1. C$_{17}$H$_{16}$O (space group P2$_1$): r²SCAN + spin-orbit coupling valence-band spin splitting Δ$_v$ 0.00 meV, conduction-band spin splitting Δ$_c$ 0.00 meV
2. BaAg$_2$S$_2$ (space group P$\bar{3}$m1): r²SCAN + spin-orbit coupling valence-band spin splitting Δ$_v$ 0.00 meV, linear-in-k valence-band spin-splitting parameter 0.00 eV Å, conduction-band spin splitting Δ$_c$ 0.00 meV, SOC-induced spin-splitting parameter α (conduction band) 0.00 eV Å
3. KBi(IO$_3$)$_3$(OH) (space group P$\bar{1}$): r²SCAN + spin-orbit coupling valence-band spin splitting Δ$_v$ 0.00 meV, linear-in-k valence-band spin-splitting parameter 0.00 eV Å, conduction-band spin splitting Δ$_c$ 0.00 meV, SOC-induced spin-splitting parameter α (conduction band) 0.00 eV Å
4. Ca$_{11}$InSb$_9$ (space group Iba2): r²SCAN + spin-orbit coupling valence-band spin splitting Δ$_v$ 8 meV, conduction-band spin splitting Δ$_c$ 6 meV
5. GeSe (space group R-3m): r²SCAN + spin-orbit coupling valence-band spin splitting Δ$_v$ 0.00 meV, linear-in-k valence-band spin-splitting parameter 0.00 eV Å, conduction-band spin splitting Δ$_c$ 0.00 meV, SOC-induced spin-splitting parameter α (conduction band) 0.00 eV Å
6. KCaInCl6 (space group P-31c): r²SCAN + spin-orbit coupling valence-band spin splitting Δ$_v$ 0.00 meV, linear-in-k valence-band spin-splitting parameter 0.00 eV Å, conduction-band spin splitting Δ$_c$ 0.00 meV, SOC-induced spin-splitting parameter α (conduction band) 0.00 eV Å
7. Na2Pa2O5Cl2 (space group I4/mmm): r²SCAN + spin-orbit coupling valence-band spin splitting Δ$_v$ 0.00 meV, linear-in-k valence-band spin-splitting parameter 0.00 eV Å, conduction-band spin splitting Δ$_c$ 0.00 meV, SOC-induced spin-splitting parameter α (conduction band) 0.00 eV Å
8. chalcopyrite NaPN$_2$ (space group I$\bar{4}$2d): r²SCAN + spin-orbit coupling valence-band spin splitting Δ$_v$ 2 meV, conduction-band spin splitting Δ$_c$ 0.00 meV
9. TlIn$_2$GaSe$_4$ (space group I222): r²SCAN + spin-orbit coupling valence-band spin splitting Δ$_v$ 7 meV, linear-in-k valence-band spin-splitting parameter 0.14 eV Å, conduction-band spin splitting Δ$_c$ 0.00 meV, SOC-induced spin-splitting parameter α (conduction band) 0.29 eV Å
10. K$_2$Ag$_2$SiS$_4$ (space group Fddd): r²SCAN + spin-orbit coupling valence-band spin splitting Δ$_v$ 0.00 meV, linear-in-k valence-band spin-splitting parameter 0.00 eV Å, conduction-band spin splitting Δ$_c$ 0.00 meV, SOC-induced spin-splitting parameter α (conduction band) 0.00 eV Å
11. Rb4HI2Cl (space group P2/m): r²SCAN + spin-orbit coupling valence-band spin splitting Δ$_v$ 0.00 meV, linear-in-k valence-band spin-splitting parameter 0.00 eV Å, conduction-band spin splitting Δ$_c$ 0.00 meV, SOC-induced spin-splitting parameter α (conduction band) 0.00 eV Å
12. PtSBr$_2$ (space group P$\bar{1}$): r²SCAN + spin-orbit coupling valence-band spin splitting Δ$_v$ 0.00 meV, linear-in-k valence-band spin-splitting parameter 0.00 eV Å, conduction-band spin splitting Δ$_c$ 0.00 meV, SOC-induced spin-splitting parameter α (conduction band) 0.00 eV Å
13. NaScSi$_2$O$_6$ pyroxene: r²SCAN + spin-orbit coupling valence-band spin splitting Δ$_v$ 0.00 meV, linear-in-k valence-band spin-splitting parameter 0.00 eV Å, conduction-band spin splitting Δ$_c$ 0.00 meV, SOC-induced spin-splitting parameter α (conduction band) 0.00 eV Å
14. K$_3$As$_2$Br$_9$ (space group P$\bar{3}$m1): r²SCAN + spin-orbit coupling valence-band spin splitting Δ$_v$ 0.00 meV, linear-in-k valence-band spin-splitting parameter 0.00 eV Å, conduction-band spin splitting Δ$_c$ 0.00 meV, SOC-induced spin-splitting parameter α (conduction band) 0.00 eV Å
15. Ru(NH3)4(HSO3)2 (space group P21/c): r²SCAN + spin-orbit coupling valence-band spin splitting Δ$_v$ 0.00 meV, linear-in-k valence-band spin-splitting parameter 0.00 eV Å, conduction-band spin splitting Δ$_c$ 0.00 meV, SOC-induced spin-splitting parameter α (conduction band) 0.00 eV Å
16. LiTl2CuSe2 (space group Ibam): r²SCAN + spin-orbit coupling valence-band spin splitting Δ$_v$ 0.00 meV, linear-in-k valence-band spin-splitting parameter 0.00 eV Å, conduction-band spin splitting Δ$_c$ 0.00 meV, SOC-induced spin-splitting parameter α (conduction band) 0.00 eV Å